DFT results

Ge3N4 in No. 220; DFT-PBEsol; effective electron mass mn* in the direction of lowest mass: 0.22 mₑ; maximum directional electron effective mass: 0.22 mₑ; electron DOS mass: 0.21 mₑ; splitting between the lowest and next conduction bands at the conduction band minimum: 1.21 eV; smallest vertical gap to the next band up among states near the conduction band edge: 1.09 eV; effective hole mass mh* along the direction of smallest mass: 1.84 mₑ
RbSnSb in No. 186; DFT-r2SCAN; effective electron mass mn* in the direction of lowest mass: 0.11 mₑ; maximum directional electron effective mass: 0.16 mₑ; electron DOS mass: 0.115 mₑ; splitting between the lowest and next conduction bands at the conduction band minimum: 0.53 eV; effective hole mass mh* along the direction of smallest mass: 0.146 mₑ; mh* along the heaviest direction: 0.883 mₑ
SiAsH in No. 36; r²SCAN+rVV10; effective electron mass mn* in the direction of lowest mass: 0.16 mₑ; maximum directional electron effective mass: 1.76 mₑ; electron DOS mass: 0.87 mₑ; splitting between the lowest and next conduction bands at the conduction band minimum: 0.79 eV; smallest vertical gap to the next band up among states near the conduction band edge: 0.42 eV; effective hole mass mh* along the direction of smallest mass: 0.83 mₑ
cubic perovskite LiBaH3; DFT-r2SCAN; effective electron mass mn* in the direction of lowest mass: 0.43 mₑ; maximum directional electron effective mass: 0.43 mₑ; electron DOS mass: 0.88 mₑ; splitting between the lowest and next conduction bands at the conduction band minimum: 2.33 eV; smallest vertical gap to the next band up among states near the conduction band edge: 2.13 eV; effective hole mass mh* along the direction of smallest mass: 0.42 mₑ